Computed values

| compound | symmetry | method | result |
|---|---|---|---|
| Co₂Ca₄BaN₄ | P4/ncc | DFT-r2SCAN | rms displacement at 298 K (N, c) 0.080 Å; rms displacement at 298 K (N, perpendicular to c) 0.103 Å |
| CuGd₂RbSe₄ | Cmcm | r2SCAN+rVV10 | rms displacement at 298 K (Rb, a) 0.110 Å; rms displacement at 298 K (Rb, b) 0.112 Å; rms displacement at 298 K (Rb, c) 0.148 Å; rms displacement at 298 K (Gd, a) 0.085 Å; rms displacement at 298 K (Gd, b) 0.095 Å; rms displacement at 298 K (Gd, c) 0.094 Å |
| AlCuSeS | I2₁2₁2₁ | DFT-r2SCAN | rms displacement at 298 K (Cu, a) 0.123 Å; rms displacement at 298 K (Cu, b) 0.128 Å; rms displacement at 298 K (Cu, c) 0.125 Å; rms displacement at 298 K (Al, a) 0.095 Å; rms displacement at 298 K (Al, b) 0.092 Å; rms displacement at 298 K (Al, c) 0.091 Å |
| CuIn5Se4S4 | P-42m | r2SCAN+rVV10 | rms displacement at 298 K (Cu, c) 0.150 Å; rms displacement at 298 K (Cu, perpendicular to c) 0.165 Å; rms displacement at 298 K (In, c) 0.120 Å; rms displacement at 298 K (In, perpendicular to c) 0.115 Å; rms displacement at 298 K (Se, c) 0.113 Å; rms displacement at 298 K (Se, perpendicular to c) 0.114 Å |
| NpCuCsS₃ | Cmcm | r2SCAN+rVV10 | rms displacement at 298 K (Cs, a) 0.122 Å; rms displacement at 298 K (Cs, b) 0.118 Å; rms displacement at 298 K (Cs, c) 0.152 Å; rms displacement at 298 K (Cu, a) 0.112 Å; rms displacement at 298 K (Cu, b) 0.127 Å; rms displacement at 298 K (Cu, c) 0.092 Å |
| BaZnCO₃F₂ | P6₃/m | DFT-r2SCAN | rms displacement at 298 K (O, c) 0.125 Å; rms displacement at 298 K (O, perpendicular to c) 0.086 Å; rms displacement at 298 K (F, c) 0.102 Å; rms displacement at 298 K (F, perpendicular to c) 0.128 Å |
| ScAgO₂ | P6₃/mmc | DFT-r2SCAN | rms displacement at 298 K (Ag, c) 0.071 Å; rms displacement at 298 K (Ag, perpendicular to c) 0.126 Å; rms displacement at 298 K (Sc, c) 0.090 Å; rms displacement at 298 K (Sc, perpendicular to c) 0.066 Å; rms displacement at 298 K (O, c) 0.076 Å; rms displacement at 298 K (O, perpendicular to c) 0.080 Å |
| Mg₂BN₂Br | C2/c | DFT-r2SCAN | rms displacement at 298 K (Mg, a) 0.116 Å; rms displacement at 298 K (Mg, b) 0.096 Å; rms displacement at 298 K (Mg, c) 0.098 Å; rms displacement at 298 K (B, a) 0.081 Å; rms displacement at 298 K (B, b) 0.089 Å; rms displacement at 298 K (B, c) 0.094 Å |
| GaInBa₂O₅ | Imma | DFT-r2SCAN | rms displacement at 298 K (Ba, a) 0.090 Å; rms displacement at 298 K (Ba, b) 0.080 Å; rms displacement at 298 K (Ba, c) 0.084 Å; rms displacement at 298 K (In, a) 0.060 Å; rms displacement at 298 K (In, b) 0.085 Å; rms displacement at 298 K (In, c) 0.060 Å |
| BaCaH₂P₂O₈ | P2₁/c | DFT-r2SCAN | rms displacement at 298 K (O, a) 0.112 Å; rms displacement at 298 K (O, b) 0.101 Å; rms displacement at 298 K (O, c) 0.111 Å |
| BaLa2In2O7 | P42/mnm | DFT-r2SCAN | rms displacement at 298 K (O, c) 0.101 Å; rms displacement at 298 K (O, perpendicular to c) 0.099 Å |
| CoCaOS | P6₃mc | DFT-r2SCAN | rms displacement at 298 K (S, c) 0.100 Å; rms displacement at 298 K (S, perpendicular to c) 0.086 Å |
| Ga₄InCuTe₈ | P-42m | r2SCAN+rVV10 | rms displacement at 298 K (Cu, c) 0.132 Å; rms displacement at 298 K (Cu, perpendicular to c) 0.138 Å; rms displacement at 298 K (In, c) 0.114 Å; rms displacement at 298 K (In, perpendicular to c) 0.123 Å; rms displacement at 298 K (Ga, c) 0.119 Å; rms displacement at 298 K (Ga, perpendicular to c) 0.114 Å |
| RuCaO₃ | Pnma | DFT-r2SCAN | rms displacement at 298 K (Ca, a) 0.076 Å; rms displacement at 298 K (Ca, b) 0.083 Å; rms displacement at 298 K (Ca, c) 0.081 Å; rms displacement at 298 K (Ru, a) 0.051 Å; rms displacement at 298 K (Ru, b) 0.051 Å; rms displacement at 298 K (Ru, c) 0.053 Å |
| U₃O₁₀H₂ | P-1 | DFT-r2SCAN | rms displacement at 298 K (U, a) 0.074 Å; rms displacement at 298 K (U, b) 0.083 Å; rms displacement at 298 K (U, c) 0.086 Å; rms displacement at 298 K (O, a) 0.113 Å; rms displacement at 298 K (O, b) 0.122 Å; rms displacement at 298 K (O, c) 0.119 Å |
| Cd₄Te₂SeS | I-42m | r2SCAN+rVV10 | rms displacement at 298 K (S, c) 0.130 Å; rms displacement at 298 K (S, perpendicular to c) 0.126 Å |
| chalcopyrite SnZnN₂ | I-42d | DFT-r2SCAN | rms displacement at 298 K (Zn, c) 0.080 Å; rms displacement at 298 K (Zn, perpendicular to c) 0.077 Å; rms displacement at 298 K (Sn, c) 0.065 Å; rms displacement at 298 K (Sn, perpendicular to c) 0.066 Å; rms displacement at 298 K (N, c) 0.074 Å; rms displacement at 298 K (N, perpendicular to c) 0.073 Å |
| Pb₂O₃ | P2₁/c | DFT-r2SCAN | rms displacement at 298 K (Pb, a) 0.094 Å; rms displacement at 298 K (Pb, b) 0.085 Å; rms displacement at 298 K (Pb, c) 0.092 Å; rms displacement at 298 K (O, a) 0.109 Å; rms displacement at 298 K (O, b) 0.100 Å; rms displacement at 298 K (O, c) 0.108 Å |
| BaIn2Te2S2 | Cccm | r2SCAN+rVV10 | rms displacement at 298 K (Ba, a) 0.152 Å; rms displacement at 298 K (Ba, b) 0.113 Å; rms displacement at 298 K (Ba, c) 0.140 Å; rms displacement at 298 K (In, a) 0.099 Å; rms displacement at 298 K (In, b) 0.146 Å; rms displacement at 298 K (In, c) 0.137 Å |
| Li6Sr3Ta2O11 | Pmma | DFT-r2SCAN | rms displacement at 298 K (Ta, a) 0.062 Å; rms displacement at 298 K (Ta, b) 0.059 Å; rms displacement at 298 K (Ta, c) 0.061 Å; rms displacement at 298 K (O, a) 0.087 Å; rms displacement at 298 K (O, b) 0.083 Å; rms displacement at 298 K (O, c) 0.086 Å |
| CaGeO₃ perovskite | Pnma | DFT-r2SCAN | rms displacement at 298 K (O, a) 0.075 Å; rms displacement at 298 K (O, b) 0.073 Å; rms displacement at 298 K (O, c) 0.071 Å |
| ScGeSbO₆ | P4₂nm | DFT-r2SCAN | rms displacement at 298 K (O, c) 0.062 Å; rms displacement at 298 K (O, perpendicular to c) 0.074 Å |
| ZnAsF₅ | C2/c | DFT-r2SCAN | rms displacement at 298 K (F, a) 0.150 Å; rms displacement at 298 K (F, b) 0.149 Å; rms displacement at 298 K (F, c) 0.140 Å |
| cryolite-type CrNa₃F₆ | - | r2SCAN+U | rms displacement at 298 K (Na, a) 0.123 Å; rms displacement at 298 K (Na, b) 0.113 Å; rms displacement at 298 K (Na, c) 0.139 Å; rms displacement at 298 K (Cr, a) 0.085 Å; rms displacement at 298 K (Cr, b) 0.080 Å; rms displacement at 298 K (Cr, c) 0.086 Å |